Computed values

detailed balance with unit sticking on r2SCAN+rVV10//rev-vdW-DF2 gives WOBr(ads) on W(110) (remark: the same calculation in rev-vdW-DF2 missed its lab check on binding energies) a log10 k$_{des}$ (s⁻¹) at 200 °C of -53.3, a log10 k$_{des}$ (s⁻¹) at 300 °C of -40.7 and a log10 k$_{des}$ (s⁻¹) at 400 °C of -31.9.
B2GP-PLYP-D3(BJ)//ωB97X-D3(BJ) predicts that the process e⁻ + WCl$_{2}$(NH$_{2}$) → WCl$_{2}$ + NH$_{2}$⁻ (dissociative attachment, gas phase) (remark: not checked against measurements; a ground state's spin is unsure) has a thermodynamic threshold (T = 0 K) of 3.70 eV.
RPBE on r2SCAN+rVV10 geometries predicts that one Mo atom on free-standing monolayer 1H-MoS2 with Re in place of one Mo (remark: not checked against measurements; assumes that the spin changes freely; a lower state that displaces an atom of the sheet isn't counted) has an E$_{b}$ for penetration through the sheet, from the most stable site of 2.75 eV.
hybrid DFT (HSE06) predicts that B on the Si site paired with a C-site vacancy ($\mathrm{B_{Si}}$–$\mathrm{V_{C}}$) in 4H-SiC (space group P6$_{3}$mc, No. 186) (4H polytype, charge 0, spin 1/2, on the hexagonal site of C and the quasi-cubic site of Si, about Cs symmetry, nucleus: C with 4 Si at 1.88 Å, 1.88 Å from the atom with the most spin, mean of 2 alike) has an A(¹³C) principal value (smallest in magnitude) of 8.96 MHz, a principal ¹³C hyperfine coupling constant of intermediate magnitude of 9.19 MHz, a ¹³C hyperfine tensor eigenvalue with the largest absolute value of 19.4 MHz and a core contribution to A$_{iso}$(¹³C) of -2.67 MHz.
RPBE gives the Σ49 (9-14)[11-2] symmetric tilt grain boundary in bcc Mo (remark: not checked against measurements) a work of separation of 3.77 J/m^2.
DD-PBE0 on HSE06 geometries predicts that interstitial Zr in diamond cubic Si (space group Fd-3m) (charge +1, spin 3/2, about Td symmetry, nucleus: Si with 4 Si at 2.32 to 2.47 Å and 1 Zr at 2.53 Å, 2.53 Å from the atom with the most spin, mean of 4 alike) (remark: the isotropic part lacks core polarization) has an isotropic hyperfine constant a(²⁹Si) of -6.16 MHz and a ²⁹Si anisotropic hyperfine parameter b (with A∥ = a + 2b) of -0.55 MHz.
r2SCAN on HSE06 geometries predicts that Na on Hf's site in monoclinic HfO2 (space group P21/c) (charge -2, spin 1/2, about C1 symmetry, nucleus: Hf with 7 O at 2.04 to 2.26 Å, 4.01 Å from the atom with the most spin) (remark: this charge is never the stable one; the isotropic part lacks core polarization) has an isotropic component of the ¹⁷⁷Hf hyperfine tensor of 9.30 MHz and a ¹⁷⁷Hf anisotropic hyperfine parameter b (A∥ = a + 2b) of 3.32 MHz.
r2SCAN+rVV10 gives CF$_{4}$ adsorbed on clean Ge(100)-(2×2), primitive cell, buckled dimers (molecularly adsorbed at 0.78 per nm²) a sum of the net atomic Bader charges over the adsorbate of -0.05 e and an adsorption-induced vacuum level shift of -0.07 eV.
r2SCAN+rVV10 gives a free-standing (011) film of 8 cation layers cut from polar orthorhombic (Pca21) Hf0.5Zr0.5O2 (polar axis c, Hf and Zr in alternate planes, with 2 × (O replaced by 2 F) on each face per 37 Å² cell) (remark: the same calculation in HSE06 missed its lab check; the k-mesh can miss a band edge) a bulk-referenced IP on the positive side of the polarization of 8.81 eV and a bulk-based ionization potential (IP) of the negative polar face of 10.48 eV.
B2GP-PLYP-D3(BJ)//ωB97X-D3(BJ) gives gas-phase dissociative attachment (e + NbF$_{5}$(NH$_{3}$) → F + NbF$_{4}$(NH$_{3}$)⁻, anion made up of weakly associated fragments) (remark: not checked against measurements) a thermodynamic threshold (T = 0 K) of 4.71 eV.
DFT (r2SCAN) predicts that Sr-substituted ZrO$_{2}$ in the tetragonal P42/nmc structure (6.25% of cation sites, filled layer by layer in adjacent planes normal to the polar phase's c axis) with charge-balancing vacancies on 3.12% of the O sublattice (Zr$_{30}$Sr$_{2}$O$_{62}$ supercell, zero stress) (remark: the same calculation in r2SCAN+rVV10 missed its lab check; the tetragonal cell is distorted, and is tetragonal only on average) has an average low-frequency dielectric constant at constant strain of 32.9, a smallest principal static relative permittivity, strain-clamped of 28.5, an intermediate principal value of the clamped static dielectric tensor of 33.7 and a largest principal static relative permittivity ε^S of 36.5.
r2SCAN on r2SCAN+rVV10 geometries gives one Ne atom in organosilicate glass (SiCOH) with two methyl groups to three Si (modelled as Si27C18O45H54) (at one cell's lowest site, centred 2.87 Å from the nearest atom of the undisturbed glass, closest contact Ne to H 2.90 Å) (remark: not checked against measurements; the glass is a bond-switching model) a solution energy (relative to the free gas, negative if bound) of -0.07 eV.
DFT (r2SCAN) gives a (11$\bar{2}$0) slab of GeTe (space group R3m, No. 160) (polar rhombohedral structure, 16.8 Å slab, relaxed in the 1×1 cell, cut between atomic planes 2.09 Å apart, with Ge and Te outermost on both sides, for the Ge atom 0.24 Å below the outermost atom) a z − z$_{bulk}$ (z along the outward surface normal) of -0.24 Å, an in-plane shift Δr$_{∥}$ from the bulk lattice site of 0.35 Å, a q$_{Bader}$ of 0.39 e and a closest Ge-Te contact of 2.652 Å.
optB88-vdW//rev-vdW-DF2 predicts that COOH adsorbed on the Al/Co-terminated CoAl(110) surface (remark: the same calculation in rev-vdW-DF2 missed its lab check) has a formation energy E$_{f}$ with respect to gaseous H$_{2}$O, CH$_{4}$ and H$_{2}$ of 0.83 eV.
PBEsol ΔSCF on r2SCAN+rVV10 geometries predicts that a surface Si atom (bonded to 3 Co and Si, and to N of the adsorbate; 0.1 Å above the adsorbate-free surface's top heavy atom) beside intact adsorbed N2O on bare CoSi$_{2}$(111) slab whose topmost trilayer is Si–Co–Si (surface concentration Γ = 0.91 nm⁻²) (remark: its lab check passed, but had no case like this; at best metastable, as a reacted form is lower) has a Si 2p3/2 core-electron binding energy (CEBE) from E$_{F}$ on a scale anchored to one measured line of 99.69 eV and a binding energy offset of the silicon 2p3/2 photoemission peak from the substrate's own peak of 0.11 eV.
HSE06 on r2SCAN geometries predicts that a hydroxyl's H at an O vacancy holding two H (charge +2) in amorphous In-Ga-Zn oxide (In:Ga:Zn = 5:1:3) (remark: such values missed their lab check, which had only other elements; a learned potential made the glass; some sites include a lasting rearrangement of the glass) has a ²H quadrupole coupling e²qQ/h (C_Q), average magnitude over 4 sites of 0.233 MHz, a min abs(C_Q) for ²H over 4 sites of 0.196 MHz, a ²H C_Q magnitude (max. of 4 sites) of 0.278 MHz and a standard deviation (1σ) of the magnitude of the ²H quadrupolar coupling constant C_Q over 4 sites of 0.035 MHz.
r2SCAN+rVV10 gives the reaction SiMe3(NMe2) → SiMe3* + NMe2* (dissociative adsorption) on bare a-Al$_{2}$O$_{3}$ (lateral cell size 1.11 nm²) (remark: not checked against measurements; one patch of a glass that a learned potential made) an energy change on reactant adsorption (adsorbed minus separated) of -1.97 eV, an energy of reaction from isolated reactants to product of -2.20 eV and a reaction energy (from the separated reactants to the product, at the best site found) of -2.70 eV.
r2SCAN+rVV10//rev-vdW-DF2 gives the elementary step acac* + NH$_{3}$* -> Hacac* + NH$_{2}$* on the Ni(111) surface (Hacac: acetylacetone (enol), acac: acetylacetonate) (remark: the same calculation in rev-vdW-DF2 missed its lab check) a transition-state energy relative to the separately adsorbed reactants of 0.98 eV.
DD-RSH-CAM predicts that Si on the O site ($\mathrm{Si_{O}}$) in monoclinic ZrO$_{2}$ (space group P2$_{1}$/c, No. 14) (at the 4e position, surrounded by 3 zirconium and 1 oxygen atoms averaging 2.21 Å away) has a nearest-neighbour distance d$_{NN}$ of Si (neighbour: O), charge 0 of 1.73 Å, a Si displacement from the ideal lattice site, charge state 0 of 1.32 Å, a nearest-neighbour distance d$_{NN}$ of Si (neighbour: Zr), charge -2 of 2.47 Å, a Si displacement from the ideal lattice site, charge state -2 of 1.18 Å, a nearest-neighbour distance d$_{NN}$ of Si (neighbour: Zr), charge -3 of 2.46 Å and a Si displacement from the ideal lattice site, charge state -3 of 1.28 Å.
HSE06-D3//r2SCAN+rVV10 predicts that acetylacetone (enol) adsorbed on bare monoclinic WO3(001) (molecularly adsorbed at 0.92 per nm²) has an adsorption energy E$_{ads}$ (negative = exothermic) of -1.19 eV.
DD-PBE0 on HSE06 geometries predicts that a B-site vacancy paired with a H interstitial defect ($\mathrm{V_{B}}$–$\mathrm{H_{i}}$) in h-BN (space group P6$_{3}$/mmc, No. 194) (at the measured lattice, charge 0, spin 1, about C2v symmetry, nucleus: N with 1 H at 1.02 Å and 2 B at 1.42 Å, 2.76 Å from the atom with the most spin) has an isotropic hyperfine parameter A$_{iso}$ of ¹⁴N of 6.71 MHz, a ¹⁴N anisotropic hyperfine constant b (A∥ = a + 2b) of 2.19 MHz, a ¹⁴N nuclear quadrupole coupling constant of 1.82 MHz and a spin density integrated over the atom's Voronoi cell of 0.058 electrons.
r2SCAN+rVV10//rev-vdW-DF2 gives the reaction HI* + O* → OH* + I* on Ru(0001) (remark: the same calculation in rev-vdW-DF2 missed its lab check) a transition-state energy relative to the separately adsorbed reactants of 0.02 eV.
transition-state theory on optB88-vdW//r2SCAN+rVV10 (no better than guessing on published processes) gives the initial uptake of bis(ethylcyclopentadienyl)ruthenium after the inhibitor benzenethiol (100 Pa; a full layer wherever it stays) on clean Ru(0001) vs. SiOCH modelled as methylated a-SiO$_{2}$ with 2.8 Si-CH$_{3}$/nm² and 1.4 OH/nm² (p$_{precursor}$ = 10 Pa) (remark: r2SCAN+rVV10 missed its lab check on sticking probabilities; first steps on ideal surfaces, not a film's selectivity; one patch of a glass that a learned potential made; the limits are for a further step that takes 1 s or no time; the slab may have a lower form; this approach missed its lab check on selectivity; uptake on Ru(0001) is rough; uptake on SiOCH may be too high) a lower bound on log10(r$_{uptake}$ on Ru(0001) / r$_{uptake}$ on SiOCH) at 150 °C of -10.5, a lower bound on log10(r$_{uptake}$ on Ru(0001) / r$_{uptake}$ on SiOCH) at 250 °C of -6.5, a lower bound on log10(r$_{uptake}$ on Ru(0001) / r$_{uptake}$ on SiOCH) at 350 °C of -6.3, an upper bound of log_10(r_Ru(0001)/r_SiOCH), r = uptake rate, at 150 °C of -2.6, an upper bound of log_10(r_Ru(0001)/r_SiOCH), r = uptake rate, at 250 °C of -3.1 and an upper bound of log_10(r_Ru(0001)/r_SiOCH), r = uptake rate, at 350 °C of -3.4.
DFT (r2SCAN) predicts that tetragonal P42/nmc ZrO$_{2}$ with Y substituting 6.25% of the cation sites and charge-compensating vacancies on 1.56% of the O sites (Zr$_{30}$Y$_{2}$O$_{63}$ SQS supercell, one configuration, matched to the polar phase's (111) plane at +2% biaxial strain, own lowest-energy orientation) (remark: not checked against measurements; the tetragonal cell is distorted, and is tetragonal only on average) has a calculated VBM–CBM gap (counting any defect levels) of 4.50 eV.
rev-vdW-DF2 predicts that atomic Co adsorbed on Co/Si-terminated CoSi(100) precovered with 12.8 Si per nm² (lateral cell area: 1.56 nm²) (remark: this method missed its lab check on clean surfaces; the surface itself rearranges; the layer rearranges into a higher form than its reference, and a lower one may exist) has a formation energy referenced to solid Co of -0.25 eV.
CCSD(T)//PBE0-D3(BJ) predicts that the gas-phase reaction ZrCl → Zr + Cl (remark: not checked against measurements; spin-orbit coupling is treated only roughly; a ground state's spin is unsure) has a BDE at 298 K of 433.9 kJ/mol.
r2SCAN+rVV10 gives a MgO(100) slab with 5.7 HF per nm² adsorbed on its originally bare surface (A = 1.41 nm² per surface cell) (remark: a rebuilt layer, which a real surface needn't reach) a mean QTAIM (Bader) atomic charge of added F bonded to 3 Mg of -0.92 e and an average F-Mg distance for added F with 3 bonded Mg neighbors of 2.014 Å.
ωB97M-V without VV10//ωB97X-D3(BJ) gives gaseous TaCl2(NMe2) (name: dichloro(dimethylamido)tantalum) (remark: a ground state's spin is unsure; spin-contaminated) a dipole moment of 3.63 D.
transition-state theory on r2SCAN+rVV10 predicts that the reaction [C5H9O2]* + Hf(NMe2)4 → NMe2* + [C5H9O2]Hf(NMe2)3 (Hf(NMe2)4 = tetrakis(dimethylamido)hafnium) at a full inhibitor layer of pivalic acid (bound by tBuCOOH + OH* → C5H9O2* + H2O; 2.8 per nm²) on amorphous SiO$_{2}$ with 4.1 OH per 100 Å² of surface (in-plane cell area 1.45 nm², pressure of the gas 10 Pa) (remark: not checked against measurements; an unconfirmed saddle; one patch of a glass that a learned potential made; the slab has a lower form; with estimated vibrations) has a log10 of net reaction events per site per second at 150 °C, disregarding competing reactions of -19.4, a log10 of net reaction events per site per second at 250 °C, disregarding competing reactions of -17.1 and a log10 of net reaction events per site per second at 350 °C, disregarding competing reactions of -15.5.
rev-vdW-DF2 predicts that the band of the antisymmetric Si-H stretch of SiH2 bonded to I and N (one mode per cell) at the reacting site after the step N-H* + SiH2I2 → N-SiH2I* + HI on β-Si$_{3}$N$_{4}$(0001) with 6.0 NH$_{2}$/nm² and 6.0 NH/nm² (A$_{cell}$ = 1.5 nm²) (remark: not checked against measurements; the product may have lower forms) has a surface-normal component of the infrared intensity per cell of 0.6 km/mol.
PBEsol on HSE06 geometries predicts that interstitial O in beta-Ga2O3 (space group C2/m) (charge +1, spin 1/2, about C1 symmetry, nucleus: Ga with 4 O at 1.79 to 2.05 Å, 2.39 Å from the atom with the most spin) (remark: the isotropic part lacks core polarization) has an A$_{iso}$(⁶⁹Ga) of -5.93 MHz and an anisotropic part (A∥ − a$_{iso}$)/2 of the ⁶⁹Ga hyperfine interaction of 1.27 MHz.
a collision-limit estimate on ωB97M-V//PBE0-D3(BJ) predicts that the gas-phase reaction Bi(CF3)Cl2 → BiCl2 + CF3 (remark: not checked against measurements) has a common logarithm of an upper bound on the high-pressure-limit rate constant in s⁻¹ at 200 °C of -1.7, a common logarithm of an upper bound on the high-pressure-limit rate constant in s⁻¹ at 300 °C of 1.9 and a common logarithm of an upper bound on the high-pressure-limit rate constant in s⁻¹ at 400 °C of 4.4.